Computed values

HSE06@PBE run on Zr3Ge3N8 (space group Imm2) finished: theoretical band-gap energy = 1.73 eV
HSE06+D3(BJ) run on rhombohedral BAlAsSb (space group R3m) finished: theoretical band-gap energy = 1.29 eV